PbNiBiF [P4/nmm], +0.75% uniaxial strain along [001]; DFT (PBEsol) (remark: doubtful: the k-mesh, or the interpolation on it, may be too coarse); density of states within about 0.2 eV of the Fermi level: 0.618 states/eV per atom
LiCuHgSnTe$_4$ [#82]; DFT (r2SCAN); formation energy: -0.39 eV/atom
4H-germanium carbide, -1.5% uniaxial deformation along [0001]; DFT (r2SCAN); lowest optical phonon at the zone centre (negative if imaginary): 122.5 cm⁻¹; mean electronic relative permittivity: 7.512; long-wavelength refractive index (mean over directions): 2.741; birefringence (extraordinary less ordinary index): -0.001
Sr2Sc2O5 [P4/mmm]; hybrid DFT (HSE06); lattice constant a: 4.073 Å; lattice constant c: 7.865 Å; density: 4.393 g/cm³; mean distance to the nearest neighbour: 2.180 Å; shortest distance from Sc to its first shell of neighbours: 1.959 Å; longest distance from Sc to its first shell of neighbours: 2.063 Å
Mg$_2$VO$_3$ [#71]; DFT (r2SCAN) (remark: doubtful); hole mass (harmonic mean over directions): 3.189 m_e
Zn$_4$O$_3$Se [#121], lattice fixed to that of Zn$_4$O$_3$S; CAM-B3LYP; calculated smallest direct gap: 4.837 eV
calcium nitride chloride [#166], +4.5% [1$\bar{1}$00]/[11$\bar{2}$0] shear strain; LDA (VWN) (remark: doubtful); mean electron effective mass: 0.56 m_e
NaNbO3 [P4mm], +3.6% shear strain between [001] and [110]; DFT (r2SCAN); mean electron effective mass: 0.51 m_e